First-principles data

formula; space group; method; net spin moment [μB per atom]
Mo2Be10C7; P-3m1, trigonal; r2SCAN meta-GGA; 0.00